DFT results

Ta8VCrC8 [P4/m] was studied in PBEsol, where its net magnetic moment μ equals 0.06 μ_B/atom.

Within HSEsol, a (110) film of Sc2CoGa (about 9 Å thick) (remark: not the ground state) is found to have a net magnetic moment μ of 0.20 μ_B/atom.

the rhombohedral Co3Ni(11-20) surface [R-3m, rhombohedral] (6.1 Å slab) was studied in vdW-DF-C09, where its net magnetic moment μ equals 1.46 μ_B/atom.

monoclinic Nb2V2S5Te3 [Pm, monoclinic] was studied in rev-vdW-DF2, where its net magnetic moment μ equals 0.11 μ_B/atom.

tetragonal RbK2OsO4 [I-4m2, tetragonal] was studied in LDA+SOC, where its net magnetic moment μ equals 0.11 μ_B/atom.

A (100) slab of LaTaGe (≈8-Å-thick layer with the outermost La substituted by Ce, indices in the ordered crystal's lattice basis) was studied in r²SCAN, where its net magnetic moment μ equals 0.22 μ_B/atom.

Within PBEsol, rhombohedral CoNiCu2 [R-3m, rhombohedral] is found to have a net magnetic moment μ of 0.45 μ_B/atom.

The (11-20) surface of Mn2AuN [R-3m] (7.2 Å film) was studied in WC, where its net magnetic moment μ equals 1.30 μ_B/atom.

PrPdGa [Pnma] was studied in PBEsol, where its net magnetic moment μ equals 0.75 μ_B/atom.

A (111) slab of platinum (Pt) (≈9 Å thick, Pt → Co substitution at the outermost Pt sites) was studied in HISS (remark: doubtful: the cells may be in different spin or electronic states, so their differences needn't come from the stated change), where its net magnetic moment μ equals 1.28 μ_B/atom.

the A-type holmium sesquioxide(0001) surface (11.5 Å slab) was studied in PBEsol+U (remark: not the ground state), where its net magnetic moment μ equals 1.60 μ_B/atom.

the orthorhombic LaCrS3(001) surface [Pnma, orthorhombic] (13.0 Å slab) was studied in optB88-vdW, where its net magnetic moment μ equals 0.60 μ_B/atom.

Within r²SCAN+SOC, the (110) surface plane of monoclinic gadolinium digermanate (Gd2Ge2O7) [C2/m, monoclinic] (11.1 Å slab) is found to have a net magnetic moment μ of 1.27 μ_B/atom.

Within r²SCAN, the tetragonal MnAu3(100) surface [I4/mmm, tetragonal] (8.0 Å slab) is found to have a net magnetic moment μ of 1.16 μ_B/atom.

Within HSE06, the (11-20) surface of TlCoBiCl6 [P312] (13.4 Å film) is found to have a net magnetic moment μ of 0.33 μ_B/atom.

Within r²SCAN, the tetragonal CaMnFeSi2(100) surface [I-4m2, tetragonal] (5.8 Å slab) is found to have a net magnetic moment μ of 1.02 μ_B/atom.

Within HSE06, orthorhombic Ba3SrNi2O8 [Amm2, orthorhombic] is found to have a net magnetic moment μ of 0.01 μ_B/atom.

Within PBEsol, the (110) surface of EuTiO3Cl [C2/m] (10.7 Å film) is found to have a net magnetic moment μ of 1.00 μ_B/atom.

orthorhombic Ir2Co3Ag [Pmm2, orthorhombic] was studied in GAM, where its net magnetic moment μ equals 0.99 μ_B/atom.

Within PBEsol, the tetragonal Ba2SrFeO6(100) surface [I4/m, tetragonal] (5.9 Å slab) is found to have a net magnetic moment μ of 0.21 μ_B/atom.

A (0001) slab of cobalt metal (Co) (ca. 10 Å thick) was studied in WC, where its net magnetic moment μ equals 1.60 μ_B/atom.

Within r²SCAN+rVV10, the tetragonal Co3Pt2Al(101) surface [P4/mmm, tetragonal] (10.4 Å slab) is found to have a net magnetic moment μ of 1.00 μ_B/atom.

Within PBEsol, orthorhombic MnCoSi [Pnma, orthorhombic] is found to have a net magnetic moment μ of 1.07 μ_B/atom.

the monoclinic Li2NiO3(010) surface [C2/m, monoclinic] (12.6 Å slab) was studied in HSE06, where its net magnetic moment μ equals 0.11 μ_B/atom.